Calculated properties

| Formula | Symmetry | Functional | Lowest ω_opt(Γ) (< 0 if imaginary) [cm^-1] |
|---|---|---|---|
| Pr2CoZrO6 | #225 | MACE-MPA-0 (machine-learned potential) | -265.1 |